{"compound": "reaction Ru(CH2CHCHCH2)(PhEt)* → Ru(cyclo[C(CHCH3)CHCHCHCHCH])(CH2CHCHCH2)* + H* on Ru(0001) precovered with 0.6 PhEt per nm²", "system": "1.59 nm² cell, PhEt: ethylbenzene", "method": "optB88-vdW//rev-vdW-DF2", "remark": "the same calculation in rev-vdW-DF2 missed its lab check on clean surfaces' barriers", "activation energy from the adsorbed reactant [eV]": 0.36, "energy of the activated complex relative to the reactant in the gas phase [eV]": -2.38, "ΔE_TS relative to the clean surface (gas-phase reference for both) [eV]": 0.36}
{"compound": "bond scission of adsorbed SiHOH that gives SiOH* and H* on molybdenum (321)", "method": "optB88-vdW//rev-vdW-DF2", "remark": "the same calculation in rev-vdW-DF2 missed its lab check", "activation energy from the adsorbed reactant [eV]": 0.03}
{"compound": "the reaction cyclo[CCCH2CHCHCHCH2CH]* → cyclo[CCCH2CHCHCCH2CH]* + H* on Rh(211)", "method": "optB88-vdW//rev-vdW-DF2", "remark": "the same calculation in rev-vdW-DF2 missed its lab check", "activation energy from the adsorbed reactant [eV]": 1.10}